DFT results

DFT-r2SCAN gives Mo3 Zr4 (space group P6/mmm) (remark: metallic, and in good metals electrons carry most of the heat) a B/G of 3.56, a P-wave velocity VP of 5.07 km s⁻¹, a transverse sound velocity of 2.29 km s⁻¹, a Debye sound velocity vD of 2.58 km s⁻¹, a TD of 285 K and a glass limit of κ_lat of 0.74 W/mK.
r2SCAN+rVV10 predicts that S6 Sr3 U1 (space group R3̄c) has a mh* (ab plane) of 1.4 mₑ and a hole effective mass along the c axis of 1.0 mₑ.